DFT results

WC run on HgMgSe3TeZn2 in Cm (remark: doubtful: it includes the strain energy of another functional's geometry) finished: MgHgZn2Se4–MgHgZn2Te4 mixing energy (I-42m endmembers as reference) = 9.612 meV atom⁻¹